compound  case  theory  remark  ⁶⁷Zn NQCC (C_Q) [MHz]
InGaZnO4 (amorphous, quench rate = 3 K/ps)  Zn atom (bonded to 4 O; 3.43 Å from the defect) at an O vacancy holding two H (charge 0; as two H on metals; the missing O was bonded to 3 In and 1 Zn; nearest metals Zn at 1.9 Å, In at 2.2 Å, In at 2.2 Å, In at 2.3 Å and Ga at 3.1 Å)  HSE06 on r2SCAN geometries  such values missed their lab check; a learned potential made the glass  41.6